Computed values

## gallium(II) sulfide (GaS) (P63mc, no. 186), on the lattice of GaSe
PBE+D3(BJ) results
mean nearest-neighbour (NN) spacing: 2.400 angstrom
avg. NN distance at the S site (3 neighbors): 2.400 angstrom